Calculated properties

crystal & symmetry & case & method & remark & result \\
\hline
Mg3Cd3S4Se2 & No. 156 & - & DFT-PBEsol & - & energy of formation -0.96 eV per atom \\
Ca2HfSc3Ir4 & No. 21 & - & OFR2 & doubtful: it includes the strain energy of another functional's geometry & energy of formation -0.76 eV per atom \\
SnPb2Si13 & No. 111 & -2.4% biaxial strain in the (001) plane & SG4 & - & energy relative to the unstrained cell 10.91 meV/atom; mean in-plane stress, positive in tension -3.250 GPa \\
FeSi5 & I4/mcm & - & r2SCAN+rVV10 & - & density of states within about 0.4 eV of the Fermi level 0.449 states/eV per atom \\